Crystal; Case; Functional; Remark; In 3d XPS binding energy shift vs. the mean over In atoms in the defect-free film [eV]
amorphous In-Ga-Zn-O (In:Ga:Zn = 2:1:1); "In atom (neighbours O at 2.06, 2.14, 2.21 and 2.30 Å; H at 1.78 Å; nearest metal In at 3.14 Å; 1.78 Å from the defect) at an O vacancy holding one H (charge -1; as H on metal; the missing O was bonded to 3 In and 1 Zn; nearest metals In at 2.0 Å, In at 2.1 Å, Zn at 2.3 Å, In at 2.5 Å and Zn at 3.3 Å)"; HSE06 ΔSCF on r2SCAN geometries; "not checked against measurements; a learned potential made the glass; it may ionize in a larger cell; metals trap two of the electrons, and in HSE06 such forms are almost never as stable as charge +1; includes a lasting rearrangement of the glass; without the cell's charged background, about 0.2 eV higher per unit of positive charge"; -0.05